DFT results

HfTiS2Se2 (Pm), ultrathin sheet, 2-layer by DFT (LDA) => mean density of states in a window of roughly ±0.2 eV centred on EF 0.128 states/eV per atom
Ca-Hf-Ir compound CaHfIr (P4/nmm) by TM => mean density of states in a window of roughly ±0.2 eV centred on EF 1.078 states/eV per atom
lanthanum copper nickel germanide LaCuNiGe2 (P4/nmm), (100) slab, 8.4 Å thick film by DFT (LDA) => mean density of states in a window of roughly ±0.2 eV centred on EF 0.640 states/eV per atom
A15 Fe(001) surface (Pm-3n), 7.2 Å thick film by DFT-r2SCAN => mean density of states in a window of roughly ±0.2 eV centred on EF 0.727 states/eV per atom, spin polarisation in the vicinity of the Fermi level -67.80 %, highest spin magnetic moment among all atomic sites 3.094 μ_B
NbTi5C6 (C2/m), (010) surface, 13.8 Å film by DFT-HSE06 => mean density of states in a window of roughly ±0.2 eV centred on EF 0.206 states/eV per atom
Ta-Ru-Ga compound TaRu6Ga5 (Cmmm), (010) slab, 6.4 Å thick film by DFT-PBEsol => mean density of states in a window of roughly ±0.2 eV centred on EF 0.946 states/eV per atom
Sr-Rh-Ga compound SrRh2Ga2 (P4/nmm), (100) slab, 8.7 Å thick film by r²SCAN+SOC (remark: doubtful) => mean density of states in a window of roughly ±0.2 eV centred on EF 0.389 states/eV per atom
tungsten cobalt germanide WCoGe (P-62m), (10-10) slab, 10.4 Å thick film by DFT-PBEsol (remark: doubtful: the cells may differ in a second way, such as a distortion that only some of them made, so their differences needn't come from the stated change) => mean density of states in a window of roughly ±0.2 eV centred on EF 0.871 states/eV per atom, spin polarisation in the vicinity of the Fermi level 13.98 %, highest spin magnetic moment among all atomic sites 0.226 μ_B
Pt-Pb compound PtPb2 (I4/mcm), (100) slab, 10.5 Å thick film by DFT-HSE06 => mean density of states in a window of roughly ±0.2 eV centred on EF 0.498 states/eV per atom
barium strontium bismuth fluoride BaSrBiF2 (I4mm), (100) slab, 8.2 Å thick film by DFT-r2SCAN (remark: doubtful) => mean density of states in a window of roughly ±0.2 eV centred on EF 0.329 states/eV per atom
Nb-W-Mo compound NbWMo (C2/m), (100) slab, 7.8 Å thick film by DFT-r2SCAN => mean density of states in a window of roughly ±0.2 eV centred on EF 0.867 states/eV per atom
ScAgZn2 (Fm-3m), (110) surface, 18.0 Å film by DFT (LDA) => mean density of states in a window of roughly ±0.2 eV centred on EF 0.419 states/eV per atom